Q: What does r2SCAN meta-GGA give for intermetallic CaYAu$_{2}$ (P4/mmm, no. 123)?
A: The density of states at the Fermi energy including spin-orbit interaction is 0.51 per eV per atom.

Q: What does r2SCAN meta-GGA give for YbZr(PO$_{4}$)$_{2}$ (C2, no. 5)?
A: The density of states at the Fermi energy including spin-orbit interaction is 0.64 per eV per atom.

Task: estimate the r2SCAN meta-GGA result for Ni7Pt2Cu (P-1).
Answer: density of states at the Fermi energy including spin-orbit interaction 0.90 per eV per atom and cohesive energy with SOC 4.66 eV atom⁻¹

Task: estimate the r2SCAN meta-GGA result for intermetallic SrRhIr (Imma, no. 74).
Answer: density of states at the Fermi energy including spin-orbit interaction 1.00 per eV per atom

Task: estimate the r2SCAN meta-GGA result for intermetallic TaMoCo$_{6}$ (Pmm2, no. 25).
Answer: density of states at the Fermi energy including spin-orbit interaction 0.54 per eV per atom

Q: What does r2SCAN meta-GGA give for the platinum gallium phosphide Pt$_{5}$GaP (P4/mmm, no. 123)?
A: The density of states at the Fermi energy including spin-orbit interaction is 0.14 per eV per atom.

Q: What does r2SCAN meta-GGA give for the hafnium cobalt silicide Hf$_{2}$Co$_{2}$Si (Cmmm, no. 65)?
A: The density of states at the Fermi energy including spin-orbit interaction is 0.67 per eV per atom and the cohesive energy with SOC is 5.58 eV atom⁻¹.

Q: What does r2SCAN meta-GGA give for intermetallic PdPtCuSn (F$\bar{4}$3m, no. 216)?
A: The density of states at the Fermi energy including spin-orbit interaction is 0.38 per eV per atom.

Task: estimate the r2SCAN meta-GGA result for the magnesium palladium antimonide MgPd$_{2}$Sb (P4/mmm, no. 123).
Answer: density of states at the Fermi energy including spin-orbit interaction 0.33 per eV per atom

Task: estimate the r2SCAN meta-GGA result for the hafnium zirconium palladium arsenide HfZr$_{2}$Pd$_{4}$As$_{4}$ (Pm, no. 6).
Answer: density of states at the Fermi energy including spin-orbit interaction 0.10 per eV per atom

Q: What does r²SCAN+rVV10 give for ordered La$_{3}$GeTe$_{1.5}$Se$_{0.5}$ (C2/m, no. 12)?
A: The density of states at the Fermi energy including spin-orbit interaction is 0.37 per eV per atom.

Q: What does r2SCAN meta-GGA give for intermetallic TaMo$_{5}$ (C2/m, no. 12)?
A: The density of states at the Fermi energy including spin-orbit interaction is 0.47 per eV per atom.

Task: estimate the r2SCAN meta-GGA result for intermetallic La$_{2}$AuSn (P2$_{1}$/m, no. 11).
Answer: density of states at the Fermi energy including spin-orbit interaction 0.92 per eV per atom

Q: What does r2SCAN meta-GGA give for intermetallic Ir$_{6}$Ga$_{5}$Al (Immm, no. 71)?
A: The density of states at the Fermi energy including spin-orbit interaction is 0.26 per eV per atom.

Q: What does r2SCAN meta-GGA give for intermetallic Pd$_{3}$AgAu$_{2}$ (Cmmm, no. 65)?
A: The density of states at the Fermi energy including spin-orbit interaction is 0.48 per eV per atom.

Q: What does r2SCAN meta-GGA give for Sc8BiSb2 (C2/m)?
A: The density of states at the Fermi energy including spin-orbit interaction is 0.59 per eV per atom.

Task: estimate the r2SCAN meta-GGA result for intermetallic La$_{3}$AgSn (C2/m, no. 12).
Answer: density of states at the Fermi energy including spin-orbit interaction 0.83 per eV per atom

Task: estimate the r2SCAN meta-GGA result for beta-LiSn (I41/amd).
Answer: density of states at the Fermi energy including spin-orbit interaction 0.24 per eV per atom

Task: estimate the r2SCAN meta-GGA result for intermetallic PtAu (R$\bar{3}$m, no. 166).
Answer: density of states at the Fermi energy including spin-orbit interaction 0.70 per eV per atom

Task: estimate the r2SCAN meta-GGA result for the lanthanum nickel gold germanide LaNiAuGe$_{2}$ (I$\bar{4}$m2, no. 119).
Answer: density of states at the Fermi energy including spin-orbit interaction 0.44 per eV per atom

Task: estimate the r2SCAN meta-GGA result for intermetallic MnRuIr$_{3}$ (C2/m, no. 12).
Answer: density of states at the Fermi energy including spin-orbit interaction 0.84 per eV per atom and cohesive energy with SOC 5.87 eV atom⁻¹

Task: estimate the r2SCAN meta-GGA result for BiRhRuO6 (P42nm).
Answer: density of states at the Fermi energy including spin-orbit interaction 0.11 per eV per atom

Q: What does r2SCAN meta-GGA give for intermetallic Pd$_{7}$Au (Fm$\bar{3}$m, no. 225)?
A: The density of states at the Fermi energy including spin-orbit interaction is 1.37 per eV per atom.

Q: What does r²SCAN+rVV10 give for USe2Cl (Cmcm)?
A: The density of states at the Fermi energy including spin-orbit interaction is 0.41 per eV per atom.

Task: estimate the r2SCAN meta-GGA result for intermetallic MnPtCuZn (F$\bar{4}$3m, no. 216).
Answer: density of states at the Fermi energy including spin-orbit interaction 0.28 per eV per atom and cohesive energy with SOC 3.79 eV atom⁻¹

Q: What does r2SCAN meta-GGA give for intermetallic CaAuAl (P$\bar{6}$2m, no. 189)?
A: The density of states at the Fermi energy including spin-orbit interaction is 0.46 per eV per atom.

Q: What does r2SCAN meta-GGA give for the hafnium titanium arsenide HfTi$_{2}$As$_{2}$ (P4/mbm, no. 127)?
A: The density of states at the Fermi energy including spin-orbit interaction is 0.44 per eV per atom.

Q: What does r2SCAN meta-GGA give for Fe2CoAuN (P4/mmm)?
A: The density of states at the Fermi energy including spin-orbit interaction is 0.70 per eV per atom.

Task: estimate the r2SCAN meta-GGA result for FeRuIr2 (Pmmm).
Answer: density of states at the Fermi energy including spin-orbit interaction 0.80 per eV per atom and cohesive energy with SOC 5.94 eV atom⁻¹

Task: estimate the r2SCAN meta-GGA result for ordered Hf$_{0.5}$Ti$_{0.5}$V$_{2}$ (F$\bar{4}$3m, no. 216).
Answer: density of states at the Fermi energy including spin-orbit interaction 1.31 per eV per atom and cohesive energy with SOC 4.80 eV atom⁻¹

Task: estimate the r2SCAN meta-GGA result for Y3RhPt2ZnSn2 (Amm2).
Answer: density of states at the Fermi energy including spin-orbit interaction 0.60 per eV per atom

Q: What does r2SCAN meta-GGA give for intermetallic SrLaSn$_{6}$ (R$\bar{3}$m, no. 166)?
A: The density of states at the Fermi energy including spin-orbit interaction is 0.52 per eV per atom.